Computed values

According to r2SCAN+rVV10, CF2 adsorbed on InP(100)-(2×2), ending in P dimers with one H each (coverage 0.72 per nm², intact) (remark: at best metastable, as a reacted form is lower in r2SCAN+rVV10; a bond of the surface opens) has a shortest bond from adsorbate C to surface In of 2.23 Å, a shortest bond from adsorbate C to surface P of 1.88 Å and a largest Δd(C-F) on adsorption of 0.098 Å.